Calculations on the etch step *NbCl3 + *Cl → NbCl4(g) (the Nb is an adatom, and takes Cl from the terrace) on Cl-covered Nb(110) (0.8 Cl atoms per nm² on the terrace) (A = 1.23 nm² per surface cell) with rev-vdW-DF2//r²SCAN+rVV10 (remark: not checked against measurements; the open-shell product is less sure) yield an energy of reaction with the products at infinite separation of 5.71 eV, a desorption energy of the product molecule of 5.38 eV and a negative of the adsorption energy of the gaseous product in its most stable adsorbed form found of 5.55 eV.
With rev-vdW-DF2//r²SCAN+rVV10, we obtain for the reaction [C2H3O2]* + Hf(NEtMe)4 → NEtMe* + [C2H3O2]Hf(NEtMe)3* (Hf(NEtMe)4 = tetrakis(ethylmethylamido)hafnium) at a full inhibitor layer of acetic acid (bound by AcOH + OH* → C2H3O2* + H2O; 6.7 per nm²), less one molecule per cell, on a-HfO₂ (6.7 OH/nm²) (slab cell with a surface area of 1.19 nm²) (remark: not checked against measurements; one patch of a glass that a learned potential made) a ΔE_r for forming the adsorbed products from the non-interacting reactants of 0.83 eV.
With RPBE//rev-vdW-DF2, we obtain for the reaction SiBr* + H* → HBr* + Si* on Si-terminated TiSi(210) (axes b < c < a) (remark: not checked against measurements) a reaction energy for separately adsorbed reactants and products of 0.86 eV.
Calculations on AlH₂(CH₂CHCH₂)* dissociation to AlH(CH₂CHCH₂)* + H* on the NiAl(110) surface exposing both Al and Ni with rev-vdW-DF2 (remark: this method puts whole depositions too far uphill) yield a reaction energy for separately adsorbed reactants and products of -0.15 eV.
Calculations on the elementary step AlCl₂F* → AlCl₂* + F* on the Al-terminated (110) surface of γ-TiAl with RPBE//rev-vdW-DF2 (remark: this method puts whole depositions too far uphill) yield a reaction energy for separately adsorbed reactants and products of 0.39 eV.
With r²SCAN+rVV10//rev-vdW-DF2, we obtain for the surface reaction between Al(CH₃)₃Cl* and MoO₂Cl* giving Al(CH₃)₂Cl* and MoO₂(CH₃)Cl* on molybdenum (111) (remark: this method puts whole depositions too far uphill) a reaction energy for separately adsorbed reactants and products of -1.35 eV.
With optB88-vdW//rev-vdW-DF2, we obtain for the reaction CoH* → Co* + H* on Si-terminated CoSi2(111) (remark: this method puts whole depositions too far uphill) a reaction energy for separately adsorbed reactants and products of -0.17 eV.
With optB88-vdW//rev-vdW-DF2, we obtain for the reaction Si2H6* → 2 SiH3* on Si/Ti-terminated C54-TiSi2(131) (axes a < b < c) (remark: not checked against measurements) a reaction energy for separately adsorbed reactants and products of -1.15 eV.
With optB88-vdW//rev-vdW-DF2, we obtain for AlH(N(CH₃)₃)* decomposition to AlH* and N(CH₃)₃* over Cu(111) (remark: this method puts whole depositions too far uphill) a reaction energy for separately adsorbed reactants and products of 0.27 eV.
With HSE06-D3(BJ)//r²SCAN+rVV10, we obtain for the reaction O-H* + O-SiH2(NHtBu)* → (O)2SiH2* + tBuNH2 (later ligand exchange; following O-H* + SiH2(NHtBu)2 → O-SiH2(NHtBu)* + tBuNH2; the grafted Si is bonded to one O of the surface) on a-InGaZnO₄ with 6.9 OH/nm² (lateral cell area of 1.16 nm²) (remark: not checked against measurements; one patch of a glass that a learned potential made) a reaction energy to separated products at the most favorable site found of 0.33 eV.
With r²SCAN+rVV10//rev-vdW-DF2, we obtain for the reaction C2H5* → CH3* + CH2* on Si-terminated TaSi2(10-12) (remark: not checked against measurements; the surface itself rearranges) a reaction energy for separately adsorbed reactants and products of -0.14 eV.
With r²SCAN+rVV10//rev-vdW-DF2, we obtain for the reaction TiI4* + AlCl3* → AlCl3I* + TiI3* on Al-terminated Al3Ti(110) (remark: this method puts whole depositions too far uphill; may include the slab's own magnetism) a reaction energy for separately adsorbed reactants and products of 0.87 eV.
With RPBE//r²SCAN+rVV10, we obtain for the reaction MoOCl4 → MoOCl3* + Cl* (dissociative adsorption) on pristine W(110) surface (lateral cell area of 1.13 nm²) (remark: not checked against measurements; a structure isn't fully relaxed) an energy of the product at the best site found, relative to the separated reactants of -4.39 eV.
With r²SCAN+rVV10//rev-vdW-DF2, we obtain for *HCN → *CH + *N on NiSi₂(111) (Si-terminated) (remark: not checked against measurements) a reaction energy for separately adsorbed reactants and products of 1.17 eV.
With r²SCAN+rVV10, we obtain for the reaction Ru(tmm)(CO)3 → C7H5O3Ru* + H* (by C-H scission, on the surface's metal atoms; Ru(tmm)(CO)3 = tricarbonyl(trimethylenemethane)ruthenium) on Ru(0001) surface covered by a quarter monolayer of oxygen on hcp sites in a (2×2) pattern (slab cell with a surface area of 1.01 nm²) (remark: not checked against measurements) a ΔE, separated reactants → adsorbed products, annealed surface of -2.56 eV.
Calculations on the reaction (Cp)* → cyclo[CCHCHCHCH]* + H* on Si-terminated IrSi(011) (axes b < a < c) with r²SCAN+rVV10//rev-vdW-DF2 (remark: not checked against measurements) yield a reaction energy for separately adsorbed reactants and products of 0.12 eV.
Calculations on the ring-opening step cyclo[SiSiSi]* → SiSiSi* on the Rh(111) surface with RPBE//rev-vdW-DF2 (remark: not checked against measurements; an adsorbate's atoms are at most weakly bonded to each other) yield a reaction energy for separately adsorbed reactants and products of 0.13 eV.
With RPBE//rev-vdW-DF2, we obtain for *SiHCl₂ → *SiCl₂ + *H on Mo₃Si(110) (Si-terminated) (remark: not checked against measurements) a reaction energy for separately adsorbed reactants and products of 0.36 eV.
With rev-vdW-DF2//r²SCAN+rVV10, we obtain for the reaction O-Zr(NMe2)3* + NH3 → O-Zr(NH2)(NMe2)2* + HNMe2 (co-reactant's ligand exchange; following O-H* + Zr(NMe2)4 → O-Zr(NMe2)3* + HNMe2; the grafted Zr is bonded to one O and one OH of the surface) on α-cristobalite SiO₂(101) terminated by 4.9 non-geminal single silanol groups per nm² (lateral cell area of 1.63 nm²) (remark: not checked against measurements; other bonds change too) an energy change on going from the separated reactants to the separated products of -0.94 eV, an E(adsorbed products) − E(separated reactants), before desorption of -1.70 eV and a desorption energy E_des (gaseous product) of 0.76 eV.
With rev-vdW-DF2//r²SCAN+rVV10, we obtain for the reaction Cl* + H* → HCl(g) (recombinative desorption) at the two atoms of one dimer (Ge-Cl and Sn-H) on otherwise clean Ge(001)-2×1 (2.56 nm² cell) (remark: not checked against measurements) an E_rxn to fully separated products of 1.22 eV, a ΔE_r to the adsorbed product state, prior to desorption of 0.99 eV and a desorption energy E_des (gaseous product) of 0.23 eV.
With RPBE//r²SCAN+rVV10, we obtain for the etch step (*Ge)(*GeH)2GeH + H(g) → (*GeH)2GeH2 + *Ge• (H• breaking the Ge-Ge back bond) on H-covered Ge(110) with one adatom bound to each topmost Ge (1.36 nm² slab model) (remark: not checked against measurements) a product energy minus the sum of the isolated reactant energies of -1.07 eV.
With RPBE//r²SCAN+rVV10, we obtain for the etch step *GeF2 + HF(g) → *GeF2-F + H (on 1 O) (HF splitting its H-F bond) on fluorinated rutile GeO2(110), with 5.6 terminal F and 5.6 bridging F per nm² (at a site with one Ge that starts bonded to O at 1.84, O at 1.84, O at 1.86, O at 1.86, F at 1.92 and F at 1.92 Å, 1.07 nm² cell) (remark: not checked against measurements; other bonds change too; sensitive to the slab's thickness; the product isn't quite the equation's) a product energy minus the sum of the isolated reactant energies of 2.11 eV.
With rev-vdW-DF2, we obtain for *CNH₂ → *CNH + *H over Co(0001) (remark: not checked against measurements) a reaction energy for separately adsorbed reactants and products of 0.19 eV.
Calculations on the reaction [C8H17S]* + MoCl5 → Cl* + [C8H17S]MoCl4 at a full inhibitor layer of 1-octanethiol (bound by OctSH + OH* → C8H17S* + H2O; 4.5 per nm²), less one molecule per cell, on a-Al₂O₃ (7.2 OH/nm²) (slab cell with a surface area of 1.11 nm²) with HSE06-D3(BJ)//r²SCAN+rVV10 (remark: not checked against measurements; in the adsorbed product the ligand only bridges to the surface; one patch of a glass that a learned potential made; the slab has a lower form) yield a ΔE_r for forming the adsorbed products from the non-interacting reactants of -1.79 eV.
With RPBE//rev-vdW-DF2, we obtain for the reaction W(CH3NCH2)(N(CH3)2)* → W(N(CH3)2)* + CH3NCH2* on Si-terminated tetragonal WSi2(112) (remark: this method puts whole depositions too far uphill; the surface itself rearranges) a reaction energy for separately adsorbed reactants and products of 0.20 eV.
With RPBE//r²SCAN+rVV10, we obtain for the ligand transfer F* + Al(CH3)3 → CH3* + AlF(CH3)2, which hands CH3 to a top Li atom (originally bonded to 5 F) on LiF(100) surface (A = 1.18 nm² per surface cell) (remark: not checked against measurements; the ligand ends on another atom) an energy change of reaction, separated reactants to products after desorption of 1.55 eV.
Calculations on the reaction EtOH → C2H5O* + H* (by C-H scission; EtOH = ethanol) on clean platinum (111) surface (slab cell with a surface area of 1.07 nm²) with r²SCAN+rVV10 (remark: not checked against measurements; its electronic state is in doubt) yield a ΔE, separated reactants → adsorbed products, annealed surface of -1.23 eV.
Calculations on *COH → *CO + *H on RuAl(100) (Al-terminated) with r²SCAN+rVV10//rev-vdW-DF2 (remark: not checked against measurements) yield a reaction energy for separately adsorbed reactants and products of -0.85 eV.
With HSE06-D3(BJ)//r²SCAN+rVV10, we obtain for the etch step F2(g) → F (on a further Si) + F (on its neighbour Ge and the site's own Ge), with the surface's Ge-Ge (the named bond) parted (the first reaction of F2 near the Ge-Ge back bond of (*Ge)2(*SiH)GeH) on (100)-(2×1) Si₀.₅Ge₀.₅ with one H on each dimer atom (A = 1.22 nm² per surface cell) (remark: not checked against measurements; one random arrangement of the alloy) a reaction energy with the separated reactants as the zero of energy of -4.91 eV.
With rev-vdW-DF2, we obtain for the reaction SiH3* → SiH2* + H* on Co/Si-terminated CoSi(100) (remark: not checked against measurements) a reaction energy for separately adsorbed reactants and products of 0.04 eV.
Calculations on the reaction O-H* + butanal → O-(butanal·H)* on amorphous MoO3 with 4.1 OH per nm² (a model of molybdenum's native oxide) (1.46 nm² cell) with rev-vdW-DF2//r²SCAN+rVV10 (remark: not checked against measurements; one patch of a glass that a learned potential made) yield a ΔE, separated reactants → adsorbed products, annealed surface of -1.06 eV.
Calculations on the reaction Ru(tmm)(CO)3 → Ru(tmm)(CO)2* + CO (Ru(tmm)(CO)3 = tricarbonyl(trimethylenemethane)ruthenium) at a full inhibitor layer of (dimethylamino)trimethylsilane (bound by SiMe3(NMe2) + H* → SiC3H9* + C2H7N; 2.0 per nm²) on β-Si₃N₄(0001) surface terminated with 6.0 OH nm⁻² and 6.0 NH nm⁻² (slab cell with a surface area of 1.50 nm²) with ωB97M-V//r²SCAN+rVV10 (remark: not checked against measurements; the slab has a lower form) yield a ΔE_r for forming the adsorbed products from the non-interacting reactants of 1.65 eV and a ΔE_r for non-interacting reactants going to non-interacting products of 1.66 eV.